r²SCAN+rVV10 run on unsupported 8-cation-layer (101) slab cleaved from ferroelectric o-ZrO2 (Pca21), polar along c, peroxide formed by adding 1 O to each face of the 37 Å² cell (remark: not checked against measurements; includes the effect of the field from its faces' net charge; it may have no barrier to the lower form; only metastable) finished: surface excess stress per side of the slab, parallel to the 5.06 Å cell axis (negative if compressive) = -1.15 N/m, half the slab's total excess 2D stress perpendicular to the 5.06 Å lattice vector (tensile positive) = 4.09 N/m, per-face excess shear stress magnitude along the 5.06 Å cell vector = 0.02 N/m